Calculated properties

compound & symmetry & case & theory & remark & result \\
\hline
rutile GeO$_{2}$ & P4$_{2}$/mnm & interstitial S (S$_\text{i}$) diffusion, path: the lowest for long-range travel along one line, charge +2 & r2SCAN & a rival form or path lies close; not checked against measurements & volume of migration, defined as +∂E$_{m}$/∂p 1.4 Å3; dE_m/dε for in-plane biaxial strain, (001) plane (ε > 0 in tension) -217 meV/%; (∂E$_{m}$/∂ε)_min over orientations, uniaxial stress along [100], tension positive -77 meV/%; maximum strain derivative of the migration barrier over orientations, uniaxial stress along [100] (tensile strain positive) -37 meV/% \\
rhombohedral LaAlO3 & R-3c & F migration by the vacancy mechanism, path: the lowest for long-range travel, on O's site, paired with a vacancy of O, charge +3 & HSE06 & rough, as the host's stress is far from linear; the pair may not be bound; a rival form or path lies close; an unconfirmed saddle; not checked against measurements & volume of migration, defined as +∂E$_{m}$/∂p 4.9 Å3; dE_m/dε for in-plane biaxial strain, (001) plane (ε > 0 in tension) -80 meV/%; (∂E$_{m}$/∂ε)_min over orientations, uniaxial stress along [100], tension positive -44 meV/%; maximum strain derivative of the migration barrier over orientations, uniaxial stress along [100] (tensile strain positive) 7 meV/% \\
sinoite (Si$_{2}$N$_{2}$O) & - & diffusion of the C$_\text{N}$-V$_\text{N}$ complex, path: the lowest for long-range travel along one line, charge 0 & PBEsol & a rival form or path lies close; not checked against measurements & volume of migration, defined as +∂E$_{m}$/∂p 5.7 Å3; dE_m/dε for in-plane biaxial strain, (001) plane (ε > 0 in tension) -103 meV/%; strain derivative of the migration barrier for uniaxial stress along [100] (tensile strain positive) -63 meV/% \\
hcp Co & - & diffusion of the Pd$_\text{Co}$-V$_\text{Co}$ complex, path: the lowest for long-range travel & PBEsol & a rival form or path lies close; the same calculation in RPBE missed its lab check & volume of migration, defined as +∂E$_{m}$/∂p 1.6 Å3; dE_m/dε for in-plane biaxial strain, (001) plane (ε > 0 in tension) -22 meV/%; (∂E$_{m}$/∂ε)_min over orientations, uniaxial stress along [100], tension positive -44 meV/%; maximum strain derivative of the migration barrier over orientations, uniaxial stress along [100] (tensile strain positive) 53 meV/% \\
fluorite CaF$_{2}$ & - & interstitial Ni (Ni$_\text{i}$) diffusion, path: the lowest for long-range travel, charge +2 & r2SCAN & a rival form or path lies close; not checked against measurements & volume of migration, defined as +∂E$_{m}$/∂p 12.5 Å3 \\
hexagonal close-packed Ti & - & diffusion of the Nb$_\text{Ti}$-V$_\text{Ti}$ complex, path: the lowest for long-range travel within one plane & RPBE & a rival form or path lies close; the same calculation in PBEsol missed its lab check & volume of migration, defined as +∂E$_{m}$/∂p -1.2 Å3; dE_m/dε for in-plane biaxial strain, (001) plane (ε > 0 in tension) -7 meV/%; (∂E$_{m}$/∂ε)_min over orientations, uniaxial stress along [100], tension positive -66 meV/%; maximum strain derivative of the migration barrier over orientations, uniaxial stress along [100] (tensile strain positive) 84 meV/% \\
ZnO & - & interstitial Fe (Fe$_\text{i}$) diffusion, path: the lowest for long-range travel within one plane, charge +2 & r2SCAN & a rival form or path lies close; not checked against measurements & volume of migration, defined as +∂E$_{m}$/∂p 2.9 Å3 \\
W & - & diffusion of the Mo$_\text{W}$-V$_\text{W}$ complex, path: the lowest for long-range travel & RPBE & a rival form or path lies close; the same calculation in PBEsol missed its lab check & volume of migration, defined as +∂E$_{m}$/∂p 0.8 Å3; minimum ∂E$_{m}$/∂ε$_{biax}$ over orientations, (110) plane, tensile strain positive -71 meV/%; maximum ∂E$_{m}$/∂ε$_{biax}$ over orientations, (110) plane, tensile strain positive 36 meV/%; strain derivative of the migration barrier for uniaxial stress along [100] (tensile strain positive) -7 meV/% \\